Calculated properties

monoclinic Y$_{4}$N$_{2}$S$_{2}$Se (space group #12)
functional: PET-MAD-S 1.6+D3(BJ) (machine-learned potential)
remark: without LO-TO splitting
top optical phonon: 664 cm-1

cubic BiAgSrBa (space group #216)
functional: PET-OMat-S (machine-learned potential)
remark: without LO-TO splitting
top optical phonon: 93 cm-1

hexagonal AlCrTaC (space group #186)
functional: PBEsol
remark: without LO-TO splitting
top optical phonon: 687 cm-1

tetragonal In$_{6}$Rh$_{4}$La (space group #121)
functional: PBEsol
remark: without LO-TO splitting
top optical phonon: 244 cm-1

orthorhombic SnAg$_{2}$SeTe$_{2}$ (space group #36)
functional: PBEsol
remark: without LO-TO splitting
top optical phonon: 193 cm-1

rhombohedral PtIrTe$_{6}$ (space group #148)
functional: PET-OMat-S (machine-learned potential)
remark: without LO-TO splitting
top optical phonon: 182 cm-1

InGaWO6 (space group P-421m)
functional: PBEsol
remark: without LO-TO splitting
top optical phonon: 838 cm-1

trigonal ZnRhTi (space group #164)
functional: PET-MAD-S 1.6 (machine-learned potential)
remark: without LO-TO splitting
top optical phonon: 256 cm-1

rhombohedral Sn$_{2}$Ge$_{3}$SeTe$_{4}$ (space group #160)
functional: PBEsol
remark: without LO-TO splitting
top optical phonon: 167 cm-1

monoclinic In$_{3}$Rh$_{7}$ (space group #12)
functional: PBEsol
remark: without LO-TO splitting
top optical phonon: 229 cm-1

tetragonal AlIr$_{2}$TaSr (space group #119)
functional: PBEsol
remark: without LO-TO splitting
top optical phonon: 311 cm-1

MgCu2Zn4 (space group R-3m)
functional: PBEsol
remark: without LO-TO splitting
top optical phonon: 312 cm-1

BiAsTe3 (space group P21/m)
functional: PBEsol
remark: without LO-TO splitting
top optical phonon: 190 cm-1

monoclinic KRbN$_{4}$ (space group #12)
functional: PBEsol
remark: without LO-TO splitting
top optical phonon: 1913 cm-1

tetragonal PtRh$_{4}$Ta$_{5}$ (space group #123)
functional: MACE-MPA-0 (machine-learned potential)
remark: without LO-TO splitting
top optical phonon: 173 cm-1

monoclinic Ca$_{8}$Sr$_{4}$Ba (space group #12)
functional: PBEsol
remark: without LO-TO splitting
top optical phonon: 142 cm-1